## alpha-Al2O3, migration of the F_O–V_O pair, path: the lowest for long-range travel, charge +1
HSE06 results
remark: not checked against measurements
diffusion barrier: 4.69 eV

## H_i near the SiO2/Si-strained Si0.5Ge0.5(001) interface, site 8.4 Å into the Si0.5Ge0.5 layer from interface 1, +1 charge state bonded to 1 Ge + 1 Si, -1 charge state bonded to 1 Si
HSE06 results
remark: one site in one model; this method missed its lab check; includes rebonding
configuration-coordinate difference ΔQ between the +1 and -1 charge states: 6.5 amu^½ Å

## anatase TiO2 with 4 Sc for Ti and 4 Sb for Ti in 8 formula units, lowest arrangement found, stress-free, space group I-4m2, the ideal anatase cell's axes a ≤ b
r2SCAN+rVV10 results
remark: this method missed its lab check
wavenumber of the soft transverse optical phonon polarised along a: 286 cm^-1
frequency of the b-polarised soft phonon: 286 cm^-1
frequency of the soft mode polarized along c: 366 cm^-1
fraction of the a-axis ionic permittivity due to the soft mode: 0.39
soft-mode dielectric strength normalised to the sum over all polar phonons (E ∥ b): 0.39
relative contribution of the soft mode to the lattice dielectric constant along c: 0.27

## an adlayer of CH3O on Ir(111), 1.03 nm² cell
rev-vdW-DF2 results
remark: a forced packing, past saturation
eΦ at an adsorbate coverage of 11.6 per nm²: 4.07 eV
average net Bader charge on each adsorbate at 11.6 nm^-2: -0.39 e

## (101)-oriented α-cristobalite SiO2 with 4.9 × 10¹⁴ surface Si-CH3 groups/cm², C atom (in C5H8O2; bonded to 3 H and C; one of 2 alike) of reacted acetylacetone (enol) (turned into C6H11O2 (with CH3 from the slab, on Si)), coverage = 0.61/nm2
r2SCAN ΔSCF on r2SCAN+rVV10 geometries results
remark: its lab check passed, but had no case like this; other products may be lower
C 1s core-level binding energy (CLBE, from the surface's pre-adsorption vacuum level, aligned to one measured peak): 289.48 eV

## reaction Ru(CH3)Cp(CO)2(g) + 14 H2O(g) → Ru(s) + 8 CO2(g) + 18 H2(g)
ωB97M(2) with measured sublimation enthalpies results
remark: the same calculation in ωB97M-V missed its lab check
enthalpy of reaction at 298 K: 4.78 eV

## amorphous Ga-Zn oxide (Ga:Zn = 1:5), O atom (bonded to 4 Zn; 2.98 Å from the defect) at an O vacancy holding one H (charge +1; as H on metal; the missing O was bonded to 4 Zn; nearest metals Zn at 1.8 Å, Zn at 1.9 Å, Zn at 1.9 Å, Zn at 2.7 Å and Ga at 3.8 Å)
LAK on r2SCAN geometries results
remark: such values missed their lab check; a learned potential made the glass
NQCC C_Q for ¹⁷O: -1.88 MHz

## non-crystalline Al2O3 layer over a non-crystalline InGa3Zn2O8 underlayer, O atom (bonded to 1 H at 0.99 Å, 1 Al at 1.83 Å and 1 Ga at 1.96 Å; bonded to the added H; at the interface) at an O vacancy with added 2 H (charge +4; 0.7 Å into the amorphous InGa3Zn2O8 from the interface) in a stack
r2SCAN ΔSCF on HSE06 geometries results
remark: atoms' shifts narrowly missed their lab check; one small model of the interface; includes a wider rearrangement of the stack; the passivant doesn't stay bonded at the defect
O 1s chemical shift from the average binding energy in the bulk-like region of the amorphous InGa3Zn2O8 in the absence of the defect: 2.66 eV

## pseudomorphic Ni film on the bare TiN(100) surface
rev-vdW-DF2 results
remark: the same calculation in r2SCAN+rVV10 missed its lab check on wetting
formation energy per atom of monolayer 1 relative to the unstrained bulk metal (negative = wetting): 1.05 eV
per-atom energy of added monolayer 2 with the unstrained bulk metal as zero: -0.02 eV
per-atom energy of added monolayer 3 with the unstrained bulk metal as zero: 0.00 eV
energy per unit area to cover the bare substrate with one monolayer taken from the bulk metal: 1.89 J m-2

## fluorinated wurtzite ZnO(10-10) with 11.9 F/nm², ligand transfer F* + TiCl4 → Cl* + TiFCl3, which hands Cl to a top Zn atom (originally bonded to 4 F and 1 O), 1.34 nm² slab cell
rev-vdW-DF2//r2SCAN+rVV10 results
remark: not checked against measurements; includes a rearrangement after desorption; the surface is metastable, as it has a lower form
energy of the desorbed gaseous product relative to its adsorbed state: -0.45 eV

## SiH overlayer on Cu(111), slab cell with a surface area of 0.9 nm²
r2SCAN+rVV10//rev-vdW-DF2 results
remark: at best metastable in rev-vdW-DF2
E_f per adsorbate at 14.4 nm⁻² (average, referenced to SiH4(g) and H2(g)): -0.23 eV

## am-Ga2O3, O atom (neighbours Ga at 1.86 Å (which has 5 O), Ga at 1.90 Å (4 O), Ga at 1.95 Å (4 O); 2.54 Å from the defect) at interstitial H (charge 0; as H on metal; nearest metals Ga at 1.8 Å, Ga at 2.3 Å, Ga at 2.7 Å, Ga at 3.0 Å and Ga at 3.0 Å)
HSE06 on r2SCAN geometries results
remark: a learned potential made the glass; this form is never the stable one in HSE06
¹⁷O isotropic hfcc: -38.2 MHz
¹⁷O hyperfine principal value (smallest in magnitude): -30.6 MHz
principal ¹⁷O HFCC (middle in magnitude): -30.7 MHz
¹⁷O HFC tensor principal value of greatest magnitude: -53.4 MHz

## clean GaP (110), reaction Mg(C5H5)2(g) → MgC5H5* + C5H5* (dissociative adsorption; MgC5H5 goes to the Ga atom and C5H5 to the P atom) at two top atoms that surface each other across a trough (bare Ga and bare P), in-plane supercell area 1.25 nm²
HSE06-D3(BJ)//r2SCAN+rVV10 results
remark: not checked against measurements
adsorption energy prior to reaction, negative for binding: -1.34 eV
reaction energy from separated reactants to product: -0.70 eV

## Me-amd adsorbed on Ru/Si-terminated CsCl-type RuSi(110), Me-amd: N,N'-dimethylacetamidinate
rev-vdW-DF2 results
shortest N-Ru distance (adsorbate N, surface Ru): 2.11 Å
max. C-N bond length (adsorbate): 1.47 Å
adsorbate C–C bond length: 1.52 Å

## Ge (#227), ordered substitutional alloy with Sn occupying 1/8 of the Ge sites, Ge7Sn (P-43m), uncharged cell, stretched in the [111] direction with all other strains free to relax
RPBE results
true stress σ at a tensile strain of 1%: 0.97 GPa
true stress σ at a tensile strain of 2.5%: 2.42 GPa
true stress σ at a tensile strain of 5%: 4.61 GPa
true stress σ at a tensile strain of 7.5%: 6.47 GPa
true stress σ at a tensile strain of 10%: 8.00 GPa
true stress σ at a tensile strain of 12.5%: 9.16 GPa

## bare (100) face of TiC, MoCl5 adsorbed, in-plane cell area 1.21 nm²
transition-state theory on optB88-vdW//r2SCAN+rVV10 results
remark: not checked against measurements
Arrhenius desorption activation energy of the intact molecule at 250 °C: 4.03 eV
log10 k_des (k_des in s⁻¹) for desorption of the intact molecule at 150 °C: -28.6
log10 k_des (k_des in s⁻¹) for desorption of the intact molecule at 250 °C: -19.4
log10 k_des (k_des in s⁻¹) for desorption of the intact molecule at 350 °C: -13.2
log10 k_des (k_des in s⁻¹) for desorption of the intact molecule at 450 °C: -8.7